Calculations on Si solute at the (11-24)[1-100] symmetrical tilt grain boundary in hcp Ru (solute coverage of one atom per 0.65 nm²) with DFT-r2SCAN (remark: not checked against measurements; the host has moments that may be an artifact) yield a free-surface segregation energy, ΔE_seg^FS, relative to substitutional solute in bulk Ru, with the solute where cleavage leaves it (negative = segregation favored) of -1.94 eV.